Computed values

compound & space group & method & result \\
\hline
Mg$_{3}$Pt$_{2}$Y & C2/m, #12 & r2SCAN & minimum magnesium–platinum bond distance d$_{min}$ 2.64 Å; minimum yttrium–platinum bond distance d$_{min}$ 2.91 Å \\
Ba3GaAs3 & Pnma & r2SCAN+rVV10 & minimum gallium–arsenic bond distance d$_{min}$ 2.49 Å; minimum barium–arsenic bond distance d$_{min}$ 3.18 Å \\